Computed values

Crystal & Symmetry & System & Functional & Result \\
\hline
ZnInNO & Pca21 & (100) surface, 11.7 Å film & HSE06 hybrid DFT & electron affinity χ 4.52 eV \\
MgSc$_{2}$Sn & P4/mmm & neutral Mg-on-Sn antisite, relative to the pure elements, supercell of 32 atoms & DFT (PBEsol) & formation enthalpy 1.84 eV \\